DFT results

Compound	Case	Method	Remark	Result
β-Si3N4(0001) with 6.0 NH2 and 6.0 NH per nm²	reaction N-AlMeCl* + NH3 → N-AlCl(NH2)* + CH4 (co-reactant's ligand exchange; following N-H* + AlMe2Cl → N-AlMeCl* + CH4; the grafted Al is bonded to one N and two NH2 of the surface), 1.50 nm² cell	transition-state theory on HSE06-D3(BJ)//r2SCAN+rVV10	r2SCAN+rVV10 missed its lab check on barriers	log k (base 10, s⁻¹) referenced to the adsorbed state, T = 300 °C 0.5; log k (base 10, s⁻¹) referenced to the adsorbed state, T = 400 °C 2.3
stepped Si(001)-(2×1) with rebonded SB steps, H-terminated except at the reaction site	reaction GaCl3(g) → GaCl2* + Cl* (dissociative adsorption) at the two atoms of the upper terrace's last dimer (bare Si and bare Si), A = 4.73 nm² per surface cell	HSE06-D3(BJ)//r2SCAN+rVV10	not checked against measurements	precursor-state adsorption energy before reaction (negative = bound) -1.78 eV; reaction energy ΔE, separated reactants → product -2.87 eV